DFT results

Ta-substituted rutile GeO2 (P42/mnm) ([Ta] = 2.2×10²¹ cm⁻³, 6.25% of Ge sites) (neutral dopants arranged periodically, fixed undoped r2SCAN cell, without spin-orbit interaction) was studied in HSE06 on r2SCAN geometries (remark: not checked against measurements), where its centroid of the second-lowest minority-spin Ta d band in the conduction band, measured from the valence band maximum equals 6.90 eV, its bottom of the second-lowest minority-spin Ta d level in the conduction band above the valence band edge equals 6.84 eV, its top of the second-lowest minority-channel Ta d-like state in the conduction band above the VB edge equals 6.96 eV, its filling of the second-lowest minority-channel Ta d resonance in the conduction band equals 0.0 % and its percentage of the second-lowest minority-spin Ta d level in the conduction band localized on Ta equals 70 %.